Crystal	Space group	Method	Result
C4H10N2	P2_1/c	r2SCAN+rVV10	electron effective mass m_e* at 18° from the (001) normal 2.1 m_0; effective mass of electrons at an angle of 18° to the crystallographic a axis 2.6 m_0; electron effective mass along [010] 4.5 m_0
KHo2CuSe4	Cmcm	r2SCAN+rVV10	m_e*[100] 0.27 m_0; electron effective mass along [010] 1.1 m_0; c-axis electron effective mass 2.8 m_0